First-principles data

According to r²SCAN+rVV10, Cs2Li2BaBr6 (C2/m) has a nearest neighbours (Li–Br) of 2.38 Å, a nearest neighbours (Ba–Br) of 3.15 Å and a nearest neighbours (Cs–Br) of 3.61 Å.
At the r²SCAN level, Zr4PdAl (I422, no. 97) shows a nearest neighbours (Pd–Al) of 2.60 Å and a nearest neighbours (Zr–Pd) of 2.91 Å.
According to r²SCAN+rVV10, Sr3Pd4Sb4 (Immm, no. 71) has a nearest neighbours (Pd–Sb) of 2.58 Å, a nearest neighbours (Sr–Sb) of 3.41 Å and a nearest neighbours (Sr–Pd) of 3.45 Å.
According to r²SCAN, MgHf2Co3 (P4/mmm, no. 123) has a nearest neighbours (Hf–Co) of 2.64 Å and a nearest neighbours (Mg–Co) of 2.75 Å.
At the r²SCAN level, Ca6ScS8 (Fm-3m, no. 225) shows a nearest neighbours (Sc–S) of 2.61 Å and a nearest neighbours (Ca–S) of 2.82 Å.
According to r²SCAN, AlTiNbO6 (P42nm, no. 102) has a nearest neighbours (Al–O) of 1.90 Å, a nearest neighbours (Ti–O) of 1.94 Å and a nearest neighbours (Nb–O) of 1.97 Å.
At the r²SCAN level, YAg2BiSe4 (P2/m, no. 10) shows a nearest neighbours (Ag–Se) of 2.86 Å, a nearest neighbours (Y–Se) of 2.89 Å and a nearest neighbours (Bi–Se) of 2.94 Å.
According to r²SCAN, ordered Ba0.5Sr0.5Ge2 (Immm, no. 71) has a nearest neighbours (Ge–Ge) of 2.53 Å, a nearest neighbours (Sr–Ge) of 3.35 Å and a nearest neighbours (Ba–Ge) of 3.52 Å.
According to r²SCAN, RhPtAl2 (I4/mmm, no. 139) has a nearest neighbours (Pt–Al) of 2.63 Å and a nearest neighbours (Rh–Al) of 2.63 Å.
At the r²SCAN+rVV10 level, Rb2Zn2Se2S (C2/m, no. 12) shows a nearest neighbours (Zn–S) of 2.26 Å, a nearest neighbours (Zn–Se) of 2.51 Å and a nearest neighbours (Rb–S) of 3.18 Å.
According to r²SCAN, NdIrP (I41md, no. 109) has a nearest neighbours (Ir–P) of 2.36 Å and a nearest neighbours (Nd–Ir) of 3.07 Å.
At the r²SCAN level, Cu2ZnSiTe2S2 (Fmm2, no. 42) shows a nearest neighbours (Si–S) of 2.20 Å, a nearest neighbours (Cu–S) of 2.30 Å, a nearest neighbours (Zn–S) of 2.47 Å and a nearest neighbours (Si–Te) of 2.50 Å.
At the r²SCAN+rVV10 level, TlYGeSe3 (P21/m) shows a nearest neighbours (Ge–Se) of 2.47 Å, a nearest neighbours (Y–Se) of 2.82 Å and a nearest neighbours (Tl–Se) of 3.20 Å.
At the r²SCAN+U level, Rb7GdFe6O2(PO4)8 (P-1, no. 2) shows a nearest neighbours (P–O) of 1.52 Å, a nearest neighbours (Fe–O) of 1.89 Å, a nearest neighbours (Gd–O) of 2.26 Å and a nearest neighbours (Rb–O) of 2.78 Å.
According to r²SCAN+U, Cs4CuGe2O7 (P-1, no. 2) has a nearest neighbours (Ge–O) of 1.72 Å, a nearest neighbours (Cu–O) of 1.97 Å and a nearest neighbours (Cs–O) of 2.95 Å.
According to r²SCAN, Pd2RhSn (P4/mmm) has a nearest neighbours (Pd–Pd) of 2.77 Å and a nearest neighbours (Rh–Sn) of 2.77 Å.